ScZrSi (No. 129), (100) slab, 12.0 Å thick layer by r2SCAN → average DOS within approximately ±0.2 eV of the Fermi level 0.867 states/eV per atom
lanthanum yttriate (LaYO$_3$) (No. 148), point defect Zr$_{\mathrm{Y}}$, substitution level 1/6 by PBEsol → lattice constant a 5.924 Å, unit cell dimension c 15.30 Å, average nearest-neighbor distance at the 6-coordinate dopant site 2.150 Å, relative variation of the volume per atom -1.083 %
Zr$_3$VTe$_8$ (No. 166), 2D sheet, 1-layer by SevenNet-l3i5 (machine-learned potential) (remark: doubtful: it includes the strain energy of another functional's geometry) → formation enthalpy -0.73 eV/atom
Fr$_2$RbSb (No. 194), (0001) slab, 6.0 Å thick layer by HSE06 → VBM depth below vacuum 2.08 eV
SrRhNiGa$_2$ (No. 119), neutral point defect C$_{\mathrm{i}}$, supercell size: 25 atoms by r2SCAN → largest host-atom relaxation distance 0.362 Å
titanium trialuminide (TiAl$_3$) (No. 194), neutral point defect Ti$_{\mathrm{Al}}$, supercell size: 48 atoms by PBEsol → average DOS within approximately ±0.4 eV of the Fermi level 0.590 states/eV per atom
Sr$_2$AuCu$_3$Sn$_4$ (No. 21), point defect Ba$_{\mathrm{Sr}}$, substitution level 1/6 by PBEsol → average DOS within approximately ±0.4 eV of the Fermi level 0.409 states/eV per atom
AgGaOS (No. 14) by HSE06 → formation enthalpy -0.98 eV/atom
Cu2CdSiSSe3 (Cm) by r2SCAN → atomic volume 21.5 Å^3/atom
Zr$_5$TaGe$_4$ (No. 83), point defect Sb$_{\mathrm{Ge}}$, substitution level 1/12 by PBEsol → substitution energy 0.72 eV
Fe$_4$CoNi$_2$ (No. 42) by PBEsol → atomic volume 10.9 Å^3/atom
Sn$_5$Ge$_7$ (No. 8) by r2SCAN → lattice constant a 22.18 Å, lattice parameter b 4.268 Å, unit cell dimension c 7.035 Å, conventional-cell β 90.07 °
carborundum (SiC) (No. 156), point defect Li$_{\mathrm{Si}}$ (site 5 of 5), substitution level 1/35 by r2SCAN+rVV10 → total spin moment m$_s$ of the cell 3 Bohr magnetons, highest spin moment of any atom 0.381 Bohr magnetons
RuCu$_2$Al$_6$ (No. 164) by PBEsol → formation enthalpy -0.22 eV/atom
ZrMnGa$_5$ (No. 123), point defect Al$_{\mathrm{Ga}}$ (12-fold site), substitution level 1/20 by HSE06 → average DOS within approximately ±0.4 eV of the Fermi level 0.309 states/eV per atom, electron spin polarization in an energy window around E$_F$ -8.46 %, total spin moment m$_s$ of the cell 10.53 Bohr magnetons, highest spin moment of any atom 3.093 Bohr magnetons
silicon(IV) sulfide (SiS$_2$) (No. 14), point defect In$_{\mathrm{Si}}$, substitution level 1/12 by r2SCAN+D3(BJ) → total spin moment m$_s$ of the cell 1 Bohr magnetons, highest spin moment of any atom 0.159 Bohr magnetons
MgCdCoAs2O8 (P1) by MACE-MPA-0 (machine-learned potential) → Debye temperature (elastic) 360.8 K
Mg$_2$Ga (No. 189), (10-10) slab, 6.7 Å thick layer by r2SCAN → calculated energy gap 0.00 eV
Mg3Y3PdGa2 (P31m), neutral Ga-on-Mg antisite, 27-atom cell, from the pure elements by LAK (remark: doubtful: it includes the strain energy of another functional's geometry) → energy of formation -0.76 eV
In$_3$Al$_5$N$_6$P$_2$ (No. 156) by r2SCAN+D3(BJ) → average DOS within approximately ±0.4 eV of the Fermi level 0.052 states/eV per atom
In6AlPSb6 (P1), neutral Sb vacancy (site 6 of 6), 28-atom cell, from the pure elements by MACE-MPA-0 (machine-learned potential) → energy of formation 1.68 eV
Cu2CrSe4 (I-42m), sheet, 3 layers by LDA → electron affinity χ 5.07 eV
WMoSSe3 (Pmc21), sheet, 3 layers by rVV10 (remark: doubtful) → VBM depth below vacuum 5.51 eV
Sc$_2$ZrAl$_6$ (No. 191), point defect Ta$_{\mathrm{Zr}}$, substitution level 1/6 by r2SCAN+SOC → average DOS within approximately ±0.4 eV of the Fermi level 0.360 states/eV per atom
Nb$_3$W$_2$Mo$_2$ (No. 166), (10-11) slab, 3.8 Å thick layer by r2SCAN+SOC (remark: doubtful: it includes the strain energy of another functional's geometry) → surface energy γ 3.33 J m⁻²
ZrCuGe (No. 129), (001) slab, 13.3 Å thick layer by r2SCAN → average DOS within approximately ±0.2 eV of the Fermi level 0.453 states/eV per atom
wurtzite cadmium monosulfide, point defect Sn$_{\mathrm{Cd}}$, substitution level 1/24 by PBEsol → substitution energy 1.18 eV
Ni$_6$BSi$_2$ (No. 157), neutral point defect V$_{\mathrm{Ni}}$ (13-fold site), supercell size: 27 atoms by LDA → average DOS within approximately ±0.4 eV of the Fermi level 0.479 states/eV per atom
Hf$_7$C$_3$ (No. 166) by HSE06 → average DOS within approximately ±0.4 eV of the Fermi level 0.403 states/eV per atom
MnGaGe (P4/nmm), Ag substituting for Mn, 1 in 8 by PBEsol+DMFT → largest screened d-shell local moment in the paramagnetic phase 2.655 Bohr magnetons, instantaneous d-shell moment (maximum over sites) 3.059 Bohr magnetons
TaMoS2Se2, I substituting for S (next to 2 Mo and 1 Ta) in a sheet, 1 in 12 by PBEsol → average DOS within approximately ±0.4 eV of the Fermi level 0.459 states/eV per atom
dibismuth tetroxide (BiO$_2$) (No. 2), point defect Cr$_{\mathrm{Bi}}$ (6-fold site), substitution level 1/12 by r2SCAN (remark: doubtful) → highest spin moment of any atom 0.889 Bohr magnetons